Task: estimate the PBEsol result for a neutral Zn vacancy (next to 1 Se and 3 Te) in CdZn2Se2Te (P3m1) (24-atom cell, from the pure elements) (remark: doubtful).
Answer: formation energy E_f 2.31 eV

Task: estimate the PBEsol result for a neutral In vacancy (site 5 of 5) in In5GaP3As3 (Cm) (36-atom cell, from the pure elements) (remark: doubtful).
Answer: formation energy E_f 3.49 eV

Q: What does OFR2 give for a neutral V_N center (site 3 of 5) in Hf3Nb4C2N5 (Cm) (42-atom supercell, elemental reference states) (remark: doubtful: it includes the strain energy of another functional's geometry)?
A: The formation energy E_f is 3.27 eV.

Q: What does LDA give for a neutral S_Se center (site 5 of 7) in In8Se7S (P3m1) (48-atom supercell, elemental reference states) (remark: doubtful: it includes the strain energy of another functional's geometry)?
A: The formation energy E_f is -0.22 eV.

Q: What does PBEsol give for a neutral V_Rh center in Rh2Cd5 (Pbam) (28-atom cell, Rh-rich growth conditions)?
A: The formation energy E_f is 0.88 eV.

Task: estimate the HSE06 result for a neutral Li_Na center in K2NaLiTe2 (P-4m2) (48-atom supercell, elemental reference states) (remark: doubtful: it includes the strain energy of another functional's geometry).
Answer: formation energy E_f -0.36 eV

Task: estimate the MS1 result for a neutral V_Se center (3-fold site) in Sb10Se3 (R-3m) (52-atom cell, Sb-rich growth conditions) (remark: doubtful: it includes the strain energy of another functional's geometry).
Answer: formation energy E_f 1.61 eV

Q: What does rVV10 give for a neutral Al_Sb center (site 1 of 6) in GaAlSb2 (Pmm2) (24-atom supercell, elemental reference states) (remark: doubtful: it includes the strain energy of another functional's geometry)?
A: The formation energy E_f is 1.44 eV.

Task: estimate the rVV10 result for a neutral V_Mg center (8-fold site) in Mg3Pd4Sb (R-3m) (32-atom supercell, elemental reference states) (remark: doubtful: it includes the strain energy of another functional's geometry).
Answer: formation energy E_f 2.15 eV

Q: What does PBEsol give for a neutral V_Y center in BaYCo4P4 (P4/mmm) (40-atom supercell, elemental reference states) (remark: doubtful)?
A: The formation energy E_f is 3.84 eV.

Q: What does LDA give for a neutral Sr_Mg center in BaSrMg2Si2 (P4mm) (24-atom supercell, elemental reference states) (remark: doubtful: it includes the strain energy of another functional's geometry)?
A: The formation energy E_f is 0.51 eV.

Task: estimate the LDA result for a neutral V_Sn center (next to 1 Ge, 2 Si and 1 Sn) in Sn5Ge4Si7 (Pm) (32-atom supercell, elemental reference states) (remark: doubtful: it includes the strain energy of another functional's geometry).
Answer: formation energy E_f 1.26 eV

Q: What does r2SCAN+rVV10 give for a neutral V_Ba center in Ba2LaNbO6 (P2_1/c) (40-atom supercell, elemental reference states) (remark: doubtful: it includes the strain energy of another functional's geometry)?
A: The formation energy E_f is 8.84 eV.

Task: estimate the r2SCAN+SOC result for a neutral Al_i center in Pt2NiAl3 (R3m) (24-atom supercell, elemental reference states) (remark: doubtful: it includes the strain energy of another functional's geometry).
Answer: formation energy E_f -2.67 eV

Q: What does r2SCAN+D3(BJ) give for a neutral Au_Pd center (4-fold site) in Ba2Pd3AuSn4 (P-4m2) (30-atom supercell, elemental reference states)?
A: The formation energy E_f is 0.19 eV.

Q: What does HSE06 give for a neutral Si_Sc center in Sc2Pt4AlSi3 (P-4m2) (40-atom supercell, elemental reference states) (remark: doubtful: it includes the strain energy of another functional's geometry)?
A: The formation energy E_f is 4.28 eV.

Task: estimate the HSE06 result for a neutral Mg_Al center in Mg4Pt5Al (P4/mmm) (40-atom supercell, elemental reference states) (remark: doubtful: it includes the strain energy of another functional's geometry).
Answer: formation energy E_f 0.40 eV

Task: estimate the rVV10 result for a neutral Te_Se center (next to 2 Hf and 1 Ta) in HfTaSe2Te2 (P-1) (24-atom supercell, elemental reference states) (remark: doubtful: it relaxed to a cell whose proportions differ from the given one's by over 8%).
Answer: formation energy E_f 0.82 eV

Q: What does SevenNet-l3i5 (machine-learned potential) give for a neutral Fe_Ga center in MnRuFeGa (R3m) (32-atom supercell, elemental reference states)?
A: The formation energy E_f is 0.89 eV.

Task: estimate the PBEsol result for a neutral Nb_W center in NbWMn4 (F-43m) (24-atom supercell, elemental reference states).
Answer: formation energy E_f -0.20 eV

Task: estimate the PET-OMat-S+D3(BJ) (machine-learned potential) result for a neutral V_Rb center in RbGeF2Cl (P2_1/m) (40-atom supercell, elemental reference states).
Answer: formation energy E_f 3.88 eV

Task: estimate the MACE-MPA-0 (machine-learned potential) result for a neutral V_Rb center in Rb2AgAuH6 (I4/mmm) (40-atom supercell, elemental reference states).
Answer: formation energy E_f 1.82 eV

Q: What does r2SCAN+D3(BJ) give for a neutral Ti-on-Sn antisite (site 2 of 3) in TiSn3NbS10 (P3m1) (45-atom cell, from the pure elements)?
A: The formation energy E_f is -2.44 eV.

Q: What does r2SCAN give for a neutral Se_Mo center (site 2 of 2) in NbWMo2Se8 (Cm) (24-atom supercell, elemental reference states) (remark: doubtful: it includes the strain energy of another functional's geometry)?
A: The formation energy E_f is 5.23 eV.